Computed values

Compound	System	Functional	Remark	Reaction energy (each species adsorbed separately) [eV]
reaction Rh(EtCp)(cod)* → Rh(cyclo[C(CHCH3)CHCHCHCH])(cod)* + H* on Rh(100)	cod: 1,5-cyclooctadiene	RPBE//rev-vdW-DF2	this method puts whole depositions too far uphill; an adsorbed state has a lower form, perhaps behind a barrier; an adsorbate's ring lies on the surface, and has nearly left its metal	-0.50